{"compound": "Pd8Au2Te", "space_group": "C2/m", "system": "(100) surface, 20.6 Å film", "method": "MGGAC", "workfunction [eV]": 5.02}
{"compound": "NbWMo", "system": "(110)-oriented film, thickness ≈ 8 Å, indexed as {10-10} in the underlying hexagonal cell, Ta substituted for the outermost W", "method": "DFT-HSE06", "workfunction [eV]": 3.77}
{"compound": "HfTiSe3Te", "space_group": "Pm", "system": "sheet, 2 layers", "method": "r2SCAN+D3(BJ)", "remark": "doubtful", "workfunction [eV]": 5.14}
{"compound": "Hf5MoFe4(110)", "space_group": "P4/mmm, no. 123", "system": "4.4 Å thin film", "method": "DFT-HSE06", "workfunction [eV]": 3.86}